First-principles data

Calculations on InCl2Br (C2/m) with HSE06+D3 yield a unit cell dimension a of 6.470 angstrom, a b of 11.59 angstrom, a lattice parameter c of 6.540 angstrom, a calculated density of 3.773 g cm⁻³, an average nearest-neighbour interatomic distance of 2.570 angstrom and a β (conventional cell) of 107.5 deg.